Computed values

| Compound | Space group | Functional | Result |
|---|---|---|---|
| chalcopyrite copper indium disulfide | I-42d | r2SCAN + spin-orbit coupling | valence split off energy 0.056 eV; valence spin splitting 0.00 meV; conduction spin splitting 0.00 meV; conduction spin splitting coefficient α 0.10 eV Å |
| half-Heusler ZrPdPb | - | r2SCAN + spin-orbit coupling | valence split off energy 0.18 eV; valence spin splitting 0.00 meV; conduction spin splitting 32 meV; conduction spin splitting coefficient α 0.60 eV Å |
| Ba2LaAsO6 | Fm-3m | r2SCAN + spin-orbit coupling | valence split off energy 0.018 eV; valence spin splitting 0.00 meV; valence spin splitting coefficient α 0.00 eV Å; conduction spin splitting 0.00 meV; conduction spin splitting coefficient α 0.00 eV Å |
| Ga4SnSb2Te | I-42m | r2SCAN + spin-orbit coupling | valence split off energy 0.67 eV; valence spin splitting 0.00 meV; conduction spin splitting 0.00 meV; conduction spin splitting coefficient α 0.10 eV Å |
| Ga3AlN4 | P-43m | r2SCAN + spin-orbit coupling | valence split off energy 0.016 eV; valence spin splitting 0.00 meV; conduction spin splitting 0.00 meV |
| Na4Y3ScS8 | R-3m | r2SCAN + spin-orbit coupling | valence split off energy 0.10 eV; valence spin splitting 0.00 meV; valence spin splitting coefficient α 0.00 eV Å; conduction spin splitting 0.00 meV; conduction spin splitting coefficient α 0.00 eV Å |
| Cs3IrF6 | C2/m | r2SCAN + spin-orbit coupling | valence split off energy 0.75 eV; valence spin splitting 0.00 meV; valence spin splitting coefficient α 0.00 eV Å; conduction spin splitting 0.00 meV; conduction spin splitting coefficient α 0.00 eV Å |
| CsCdScSe3 | P2_1/m | r2SCAN + spin-orbit coupling | valence split off energy 0.33 eV; valence spin splitting 0.00 meV; valence spin splitting coefficient α 0.00 eV Å; conduction spin splitting 0.00 meV; conduction spin splitting coefficient α 0.00 eV Å |
| LiLaOSe | P4/nmm | r2SCAN + spin-orbit coupling | valence split off energy 0.38 eV; valence spin splitting 0.00 meV; valence spin splitting coefficient α 0.00 eV Å; conduction spin splitting 0.00 meV; conduction spin splitting coefficient α 0.00 eV Å |
| LiCd2AlTe4 | I-4 | r2SCAN + spin-orbit coupling | valence split off energy 0.82 eV; valence spin splitting 0.00 meV; conduction spin splitting 0.00 meV; conduction spin splitting coefficient α 0.14 eV Å |
| Li2Ga2Te3Se | C2 | r2SCAN + spin-orbit coupling | valence split off energy 0.76 eV; valence spin splitting 6 meV; valence spin splitting coefficient α 0.19 eV Å; conduction spin splitting 31 meV; conduction spin splitting coefficient α 0.52 eV Å |
| Mg4SnGe | R-3m | r2SCAN + spin-orbit coupling | valence split off energy 0.38 eV; valence spin splitting 0.00 meV; valence spin splitting coefficient α 0.00 eV Å; conduction spin splitting 0.00 meV; conduction spin splitting coefficient α 0.00 eV Å |
| AlF3 | Pm-3m | r2SCAN + spin-orbit coupling | valence split off energy 0.034 eV; valence spin splitting 0.00 meV; valence spin splitting coefficient α 0.00 eV Å; conduction spin splitting 0.00 meV; conduction spin splitting coefficient α 0.00 eV Å |
| NaRaTiNbO6 | F-43m | r2SCAN + spin-orbit coupling | valence split off energy 0.017 eV; valence spin splitting 0.00 meV; conduction split off energy 0.070 eV; conduction spin splitting 0.00 meV |
| Rb2Zn3S4 | Ibam | r2SCAN + spin-orbit coupling | valence split off energy 0.065 eV; valence spin splitting 0.00 meV; valence spin splitting coefficient α 0.00 eV Å; conduction spin splitting 0.00 meV; conduction spin splitting coefficient α 0.00 eV Å |
| MgHgCd2Se4 | I-42m | r2SCAN + spin-orbit coupling | valence split off energy 0.32 eV; valence spin splitting 1 meV; valence spin splitting coefficient α 0.08 eV Å; conduction spin splitting 0.00 meV |